DFT results

## Al2S3 (space group I41md), on the lattice of Al2Se3
MACE-MPA-0 (machine-learned potential) results
elastic stiffness c44: 15.62 GPa
ν_VRH: 0.143
vL (polycrystal): 4.785 km/s
speed of sound (shear waves, polycrystal): 3.088 km/s
Debye characteristic temperature from elastic data: 330.6 K

## Au3TeSe3Br (space group R3m)
PET-OMat-S (machine-learned potential) results
elastic stiffness c44: 3.38 GPa
ν_VRH: 0.285

## Cd2GeSiP4 (space group I-4)
SevenNet-l3i5 (machine-learned potential) results
elastic stiffness c44: 32.61 GPa
ν_VRH: 0.325
vL (polycrystal): 4.888 km/s
speed of sound (shear waves, polycrystal): 2.491 km/s
Debye characteristic temperature from elastic data: 294.4 K

## Li3In (space group I4/mmm), fixed Pd3In cell
rev-vdW-DF2 results
elastic stiffness c44: 41.12 GPa

## Al2Mo2AgCu3 (space group P4mm)
PET-OMat-S (machine-learned potential) results
elastic stiffness c44: 85.22 GPa
ν_VRH: 0.339
vL (polycrystal): 5.305 km/s
speed of sound (shear waves, polycrystal): 2.619 km/s
Debye characteristic temperature from elastic data: 361.3 K

## Ti6CoPt (space group I4/mmm)
PET-OMat-S (machine-learned potential) results
elastic stiffness c44: 76.99 GPa
ν_VRH: 0.341
vL (polycrystal): 5.233 km/s
speed of sound (shear waves, polycrystal): 2.574 km/s
Debye characteristic temperature from elastic data: 343.1 K

## V6WCr (space group P4/mmm)
SevenNet-l3i5 (machine-learned potential) results
elastic stiffness c44: 35.90 GPa
ν_VRH: 0.410
vL (polycrystal): 5.532 km/s
speed of sound (shear waves, polycrystal): 2.160 km/s
Debye characteristic temperature from elastic data: 306.2 K

## Zr4C2SO (space group R-3m)
SevenNet-l3i5 (machine-learned potential) results
elastic stiffness c44: 72.11 GPa
ν_VRH: 0.331
vL (polycrystal): 6.837 km/s
speed of sound (shear waves, polycrystal): 3.438 km/s
Debye characteristic temperature from elastic data: 472.5 K

## VRu3 (space group Pm-3m)
PBEsol+SOC results
elastic stiffness c44: 199.1 GPa
ν_VRH: 0.284
vL (polycrystal): 6.792 km/s
speed of sound (shear waves, polycrystal): 3.728 km/s
Debye characteristic temperature from elastic data: 522.7 K

## Al4B3N6P (space group R3m)
PET-OMat-S (machine-learned potential) results
elastic stiffness c44: 79.13 GPa
ν_VRH: 0.308
vL (polycrystal): 10.12 km/s
speed of sound (shear waves, polycrystal): 5.331 km/s
Debye characteristic temperature from elastic data: 836.8 K

## K6AsBi (space group P-6m2)
SevenNet-l3i5 (machine-learned potential) results
elastic stiffness c44: 4.34 GPa
ν_VRH: 0.328
vL (polycrystal): 2.631 km/s
speed of sound (shear waves, polycrystal): 1.330 km/s
Debye characteristic temperature from elastic data: 126.8 K

## Ag2AlGaS4 (space group I-4)
PET-MAD-S 1.6+D3(BJ) (machine-learned potential) results
elastic stiffness c44: 24.76 GPa
ν_VRH: 0.365
vL (polycrystal): 4.582 km/s
speed of sound (shear waves, polycrystal): 2.114 km/s
Debye characteristic temperature from elastic data: 257.0 K

## Ta2NbSiC4 (space group P3m1)
PET-OMat-S (machine-learned potential) results
elastic stiffness c44: 42.66 GPa
ν_VRH: 0.357
vL (polycrystal): 5.772 km/s
speed of sound (shear waves, polycrystal): 2.720 km/s
Debye characteristic temperature from elastic data: 383.8 K

## Fe4CoNi3 (space group P4mm)
MEAM (force field) results
elastic stiffness c44: 82.33 GPa
ν_VRH: 0.353
vL (polycrystal): 5.593 km/s
speed of sound (shear waves, polycrystal): 2.664 km/s
Debye characteristic temperature from elastic data: 395.8 K

## PbCa3O4 (space group Pm-3m)
PBEsol+D3 results
elastic stiffness c44: 58.20 GPa
ν_VRH: 0.255
vL (polycrystal): 6.032 km/s
speed of sound (shear waves, polycrystal): 3.461 km/s
Debye characteristic temperature from elastic data: 468.4 K

## V4MoSi3 (space group I4/mcm)
SevenNet-l3i5 (machine-learned potential) results
elastic stiffness c44: 49.35 GPa
ν_VRH: 0.355
vL (polycrystal): 6.954 km/s
speed of sound (shear waves, polycrystal): 3.295 km/s
Debye characteristic temperature from elastic data: 463.9 K